Calculated properties

We ran r2SCAN on NbZr3C4 (space group Cmmm) and found that its Re εr at 633 nm wavelength is 11 and its ε2 at 633 nm is 12.

We ran r2SCAN on Ga3InPt4Y2 (space group P-4m2) and found that its Re εr at 633 nm wavelength is -5.1 and its ε2 at 633 nm is 10.

When Zn2Ir (space group P4/mmm) is calculated with r2SCAN, the Re εr at 633 nm wavelength is -7.3 and the ε2 at 633 nm is 6.6.

We ran r2SCAN on Sr2BaGe4 (space group Immm) and found that its Re εr at 633 nm wavelength is 8.1 and its ε2 at 633 nm is 8.6.

When Y2SnC (space group R-3m) is calculated with r2SCAN, the Re εr at 633 nm wavelength is 0.22 and the ε2 at 633 nm is 11.

When Ir2PdAl8 (space group Immm) is calculated with r2SCAN, the Re εr at 633 nm wavelength is 2.4 and the ε2 at 633 nm is 24.

When Ru2SrGeP (space group I4mm) is calculated with r2SCAN, the Re εr at 633 nm wavelength is 5.3 and the ε2 at 633 nm is 12.

We ran r2SCAN on ScMgZrAl (space group F-43m) and found that its Re εr at 633 nm wavelength is -4.2 and its ε2 at 633 nm is 19.